{"compound": "bilayer of WSSe (Se-W-S from the bottom) on MoSSe (Se-Mo-S from the bottom) sliding from AbA BcB to AbA CaC stacking", "system": "stacking notation starts at the bottom, capitals mark anions, common in-plane lattice imposed on the layers", "method": "r2SCAN+rVV10", "remark": "not checked against measurements", "switchable 2D polarisation (half the magnitude of the change in vertical dipole per unit area) [pC/m]": 0.471, "interlayer binding energy Eb (AbA CaC stacking) [meV/Å²]": 21.96, "interlayer sliding barrier starting from the AbA CaC configuration [meV per unit cell]": 17.97, "sliding barrier per area (initial stacking AbA CaC) [meV/Å²]": 1.981, "sliding barrier (out of AbA BcB stacking) [meV per unit cell]": 11.28, "peak interlayer shear stress on sliding from AbA CaC stacking [MPa]": 508}